DFT results

Calculations on WRh8 in I4/mmm with MACE-MPA-0 (machine-learned potential) yield a modulus of rigidity (Hill average) of 149.0 GPa, a Young's modulus E in the Hill approximation of 379.9 GPa, a second-order elastic constant C11 of 495.6 GPa, a second-order elastic constant C12 of 129.9 GPa, a second-order elastic constant C13 of 214.4 GPa and a second-order elastic constant C33 of 429.0 GPa.
Calculations on rhombohedral HfV₂MoO₆ in R3 with SevenNet-0 (machine-learned potential) (remark: doubtful: it relaxed to a cell whose proportions differ from the given one's by over 8%) yield a modulus of rigidity (Hill average) of 36.51 GPa, a Young's modulus E in the Hill approximation of 100.4 GPa, a second-order elastic constant C11 of 180.6 GPa, a second-order elastic constant C12 of 113.9 GPa, a second-order elastic constant C13 of 110.4 GPa and a second-order elastic constant C33 of 169.8 GPa.